DFT results

HSE06 run on Cu1 S1 Sc1 Se1 (#12) finished: clamped-ion dielectric permittivity ε(∞) = 7.96, n = 2.82, double refraction = 0.073, reflectivity below the band gap = 0.227, electronic polarizability volume = 13.1 Å³ per formula unit
r2SCAN run on B3 H12 K1 Sr1 (#33) finished: clamped-ion dielectric permittivity ε(∞) = 2.47, ionic dielectric constant = 4.36, n = 1.57, double refraction = 0.006, reflectivity below the band gap = 0.050, electronic polarizability volume = 14.5 Å³ per formula unit
r2SCAN run on Bi2 Ca1 Hf1 O6 (#146) finished: clamped-ion dielectric permittivity ε(∞) = 5.02, ionic dielectric constant = 27.3, n = 2.24, double refraction = 0.057, reflectivity below the band gap = 0.146, electronic polarizability volume = 20.5 Å³ per formula unit
r²SCAN and r²SCAN+rVV10 run on Al2 Au1 Cu1 Te4 (#82) finished: clamped-ion dielectric permittivity ε(∞) = 9.37, ionic dielectric constant = 1.94, n = 3.06, double refraction = 0.028, reflectivity below the band gap = 0.258, electronic polarizability volume = 39.7 Å³ per formula unit
HSE06 run on Mn2CrO5 (P2/c) finished: clamped-ion dielectric permittivity ε(∞) = 6.87, n = 2.62, double refraction = 0.190, reflectivity below the band gap = 0.200, electronic polarizability volume = 12.6 Å³ per formula unit
r²SCAN and HSE06 run on Ba2 Cu1 Ge2 O7 (#113) finished: clamped-ion dielectric permittivity ε(∞) = 3.10, ionic dielectric constant = 6.45, n = 1.76, double refraction = 0.045, reflectivity below the band gap = 0.076, electronic polarizability volume = 19.3 Å³ per formula unit
r2SCAN run on Al2 S3 Se1 Zn1 (#1) finished: clamped-ion dielectric permittivity ε(∞) = 4.96, ionic dielectric constant = 2.73, n = 2.23, double refraction = 0.016, reflectivity below the band gap = 0.145, electronic polarizability volume = 20.6 Å³ per formula unit
HSE06 run on Cu1 Fe1 O5 P1 (#62) finished: clamped-ion dielectric permittivity ε(∞) = 3.93, n = 1.98, double refraction = 0.098, reflectivity below the band gap = 0.108, electronic polarizability volume = 10.2 Å³ per formula unit
r²SCAN and r²SCAN+rVV10 run on Ba2 Br1 Cu1 O2 (#166) finished: clamped-ion dielectric permittivity ε(∞) = 3.65, ionic dielectric constant = 4.32, n = 1.91, double refraction = 0.076, reflectivity below the band gap = 0.098, electronic polarizability volume = 17.2 Å³ per formula unit
r2SCAN run on Ca1 O6 Sr2 W1 (#59) (remark: has imaginary modes) finished: clamped-ion dielectric permittivity ε(∞) = 3.94, n = 1.99, double refraction = 0.037, reflectivity below the band gap = 0.109, electronic polarizability volume = 16.8 Å³ per formula unit, maximum polar LO phonon wavenumber = 870 1/cm
HSE06 run on Ca1 Ga1 O5 Ta1 (#15) finished: clamped-ion dielectric permittivity ε(∞) = 3.66, n = 1.91, double refraction = 0.039, reflectivity below the band gap = 0.098, electronic polarizability volume = 11.6 Å³ per formula unit
r²SCAN+U and HSE06 run on gamma-NaFeO2 finished: clamped-ion dielectric permittivity ε(∞) = 3.45, ionic dielectric constant = 3.60, n = 1.86, double refraction = 0.046, reflectivity below the band gap = 0.090, electronic polarizability volume = 5.96 Å³ per formula unit